Compound & Case & Functional & Remark & Result \\
\hline
Sr-doped tetragonal (P42/nmc) ZrO$_{2}$ with Sr on 3.12% of cation sites and compensating vacancies on 1.56% of O sites & epitaxial constraint: polar phase (001), biaxial strain -3%, orientation of lowest energy for this phase, 1 SQS, Zr$_{31}$SrO$_{63}$ & r2SCAN+rVV10 & - & ECN of Sr 6.8; mean bond length around Sr 2.411 Å; ECN of Zr 6.5; mean bond length around Zr 2.134 Å; ECN of O 3.3; mean bond length around O 2.137 Å \\
Sr-doped tetragonal (P42/nmc) HfO$_{2}$ with Sr on 3.12% of cation sites and compensating vacancies on 1.56% of O sites & epitaxial constraint: polar phase (111), biaxial strain -3%, orientation of lowest energy for this phase, 1 SQS, Hf$_{31}$SrO$_{63}$ & r2SCAN+rVV10 & the tetragonal cell is distorted, and is tetragonal only on average & ECN of Sr 6.6; mean bond length around Sr 2.434 Å; ECN of Hf 6.4; mean bond length around Hf 2.118 Å; ECN of O 3.3; mean bond length around O 2.123 Å \\
O-deficient, Sr-doped monoclinic HfO$_{2}$ (P21/c), 9.38% of cation sites holding Sr and 4.69% of O sites empty for charge neutrality & 0 GPa, Hf$_{29}$Sr$_{3}$O$_{61}$ quasirandom supercell, single configuration & r2SCAN+rVV10 & - & ECN of Sr 6.4; mean bond length around Sr 2.421 Å; ECN of Hf 6.4; mean bond length around Hf 2.117 Å; ECN of O 3.3; mean bond length around O 2.126 Å \\
SrHfO$_{3}$ perovskite with 2 La on Sr sites and 1 strontium vacancy per 8 f.u. & most stable configuration found, stress-free, Pm symmetry & r2SCAN+rVV10 & not checked against measurements & ECoN(Sr) 8.1; maximum displacement of strontium atoms from their ideal sites 0.18 Å; mean bond distance around Hf 2.075 Å; shortest Hf–ligand distance 2.030 Å; ECoN(Hf) 6; maximum displacement of hafnium atoms from their ideal sites 0.06 Å \\
monoclinic (P21/c) ZrO$_{2}$ supercell with 6.25 Sr atoms per 100 cation sites and 3.12 compensating vacancies per 100 O sites, with the dopants filling consecutive cation planes stacked along [001] of the polar phase & unstrained Zr$_{30}$Sr$_{2}$O$_{62}$ supercell & r2SCAN+rVV10 & - & ECN of Sr 4.9; mean bond length around Sr 2.371 Å; ECN of Zr 6.7; mean bond length around Zr 2.142 Å; ECN of O 3.4; mean bond length around O 2.147 Å \\
Ruddlesden-Popper Sr$_{2}$TiO$_{4}$ with Sr-site Pb substitution (x = 4/4 per formula unit) & most stable ordering identified (P21/m), optimized at zero stress & r2SCAN+rVV10 & not checked against measurements & ECoN(Sr) 8.3; maximum displacement of strontium atoms from their ideal sites 0.08 Å; mean bond distance around Ti 1.940 Å; shortest Ti–ligand distance 1.815 Å; ECoN(Ti) 5.4; maximum displacement of titanium atoms from their ideal sites 0.18 Å \\
Sr-doped tetragonal (P42/nmc) Hf$_{0.5}$Zr$_{0.5}$O$_{2}$ with Sr on 3.12% of cation sites and compensating vacancies on 1.56% of O sites & epitaxial constraint: polar phase (111), biaxial strain +3%, orientation of lowest energy for this phase, 1 SQS, Zr$_{16}$Hf$_{15}$SrO$_{63}$ & r2SCAN+rVV10 & the tetragonal cell is distorted, and is tetragonal only on average & ECN of Sr 7.0; mean bond length around Sr 2.493 Å; ECN of Hf 6.4; mean bond length around Hf 2.127 Å; ECN of Zr 6.4; mean bond length around Zr 2.143 Å \\
Sr-doped tetragonal (P42/nmc) Hf$_{0.5}$Zr$_{0.5}$O$_{2}$ with Sr on 6.25% of cation sites and compensating vacancies on 3.12% of O sites & epitaxial constraint: polar phase (001), biaxial strain 0%, orientation of lowest energy for this phase, 1 SQS, Hf$_{15}$Zr$_{15}$Sr$_{2}$O$_{62}$ & r2SCAN+rVV10 & the tetragonal cell is distorted, and is tetragonal only on average & ECN of Sr 6.8; mean bond length around Sr 2.476 Å; ECN of Hf 6.5; mean bond length around Hf 2.125 Å; ECN of Zr 6.7; mean bond length around Zr 2.153 Å \\
ZrO$_{2}$ (polar orthorhombic Pca2₁) doped with Sr on 6.25% of the cation sublattice and charge-balanced by vacancies on 3.12% of O sites & 0 GPa, Zr$_{30}$Sr$_{2}$O$_{62}$ quasirandom supercell, single configuration & r2SCAN+rVV10 & - & ECN of Sr 6.2; mean bond length around Sr 2.456 Å; ECN of Zr 6.5; mean bond length around Zr 2.139 Å; ECN of O 3.3; mean bond length around O 2.142 Å \\
monoclinic (P21/c) Hf0.5Zr0.5O2 with Sr on 6.25% of the cation sites and compensating vacancies on 3.12% of the O sites & stress-free, one quasi-random Hf15Zr15Sr2O62 cell & r2SCAN+rVV10 & - & ECN of Sr 5.6; mean bond length around Sr 2.413 Å; ECN of Hf 6.6; mean bond length around Hf 2.122 Å; ECN of Zr 6.5; mean bond length around Zr 2.135 Å \\
Ruddlesden-Popper Sr3Ti2O7 with 1 K for Sr and 1 Ta for Ti in 2 formula units & lowest arrangement found, stress-free, space group Amm2 & r2SCAN+rVV10 & not checked against measurements & ECoN(Sr) 10.0; maximum displacement of strontium atoms from their ideal sites 0.08 Å; mean bond distance around Ti 1.949 Å; shortest Ti–ligand distance 1.843 Å; ECoN(Ti) 5.8; maximum displacement of titanium atoms from their ideal sites 0.11 Å \\
(110)-stacked superlattice of perovskite-structured SrTiO$_{3}$ and BaTiO$_{3}$ & 1/3 cation-layer stacking, stress-free, Pm symmetry & r2SCAN+rVV10 & not checked against measurements & ECoN(Sr) 11.7; maximum displacement of strontium atoms from their ideal sites 0.13 Å; mean bond distance around Ti 1.955 Å; shortest Ti–ligand distance 1.872 Å; ECoN(Ti) 5.4; maximum displacement of titanium atoms from their ideal sites 0.17 Å \\
perovskite SrTiO$_{3}$ with 2 Sr replaced by La and 2 Ti by Ga in a supercell of 8 formula units & one quasi-random cell, stress-free, space group Amm2 & r2SCAN+rVV10 & not checked against measurements; its symmetry isn't settled & ECoN(Sr) 11.0; maximum displacement of strontium atoms from their ideal sites 0.08 Å; mean bond distance around Ti 1.950 Å; shortest Ti–ligand distance 1.897 Å; ECoN(Ti) 6; maximum displacement of titanium atoms from their ideal sites 0.04 Å \\
Sr/F co-substituted rutile TiO$_{2}$ (1 Ti-site Sr and 2 O-site F per 8 f.u.) & most stable arrangement identified, unstressed, Imm2 (No. 44) & r2SCAN+rVV10 & not checked against measurements & ECoN(Sr) 5.6; maximum displacement of strontium atoms from their ideal sites 0.44 Å; maximum displacement of oxygen atoms from their ideal sites 0.49 Å; maximum displacement of fluorine atoms from their ideal sites 0.33 Å \\
anatase-type TiO$_{2}$ containing 2 interstitial H and 1 Ti-site Sr for every 16 formula units & most stable arrangement identified, C2 cell fully relaxed at 0 GPa & r2SCAN+rVV10 & not checked against measurements & ECoN(Sr) 6; maximum displacement of strontium atoms from their ideal sites 0.01 Å; maximum displacement of oxygen atoms from their ideal sites 0.87 Å; mean bond distance around H 0.970 Å; shortest H–ligand distance 0.970 Å; ECoN(H) 1 \\
SrHfO$_{3}$ perovskite with 2 Y on Sr sites and 1 strontium vacancy per 8 f.u. & most stable configuration found, stress-free, Pm symmetry & r2SCAN+rVV10 & not checked against measurements & ECoN(Sr) 7.5; maximum displacement of strontium atoms from their ideal sites 0.26 Å; mean bond distance around Hf 2.077 Å; shortest Hf–ligand distance 2.015 Å; ECoN(Hf) 6; maximum displacement of hafnium atoms from their ideal sites 0.09 Å \\